{"formula": "Hf6AlAs2", "sg": "P-62m", "xc": "DFT (PBEsol)", "lowest optical phonon frequency at Γ (imaginary shown as negative) [cm-1]": 88.83}
{"formula": "sanguite (potassium copper trichloride)", "sg": "P2_1/c", "case": "(0 0 1) facet, 8.6 Å thick", "xc": "DFT (r2SCAN)", "remark": "not the ground state", "net spin moment [μB per atom]": 0.1}
{"formula": "Cr2Mn3Al", "sg": "P4/mmm", "case": "Mo-for-Cr substitution, 1 of 8 replaced", "xc": "DFT (r2SCAN)", "unit-cell edge length a [Å]": 2.829, "lattice parameter c [Å]": 8.567, "ΔV_atom/V_atom [%]": 1.897}
{"formula": "ordered In0.625Ga0.375Se", "sg": "P3m1", "case": "Si-for-In substitution (site 5 of 5), 1 of 15 replaced", "xc": "PET-OMat-S+D3(BJ) (machine-learned potential)", "energy of substitution [eV]": 1.0}
{"formula": "LaScHfPt2", "sg": "I-4m2", "case": "Zr-for-Hf substitution, Zr doping level: 11.1%", "xc": "DFT (PBEsol)", "DOS within ~0.4 eV of E_F [states/eV per atom]": 0.834}
{"formula": "IGZO", "sg": "R3m", "xc": "M06-SX", "computed largest energy gap near the Fermi level [eV]": 3.355, "computed energy gap between occupied and unoccupied states [eV]": 3.355, "experiment": "InGaZnO4 (phase not stated): band gap = 3.4 eV"}
{"formula": "Cr16CoNi", "sg": "C2/m", "xc": "PET-OMat-S (machine-learned potential)", "atomic volume [Å³ per atom]": 12}
{"formula": "Au4Ga3Sn3", "sg": "P3m1", "case": "neutral Au vacancy (site 1 of 4), periodic cell with 40 atoms", "xc": "DFT (r2SCAN)", "DOS within ~0.4 eV of E_F [states/eV per atom]": 0.345}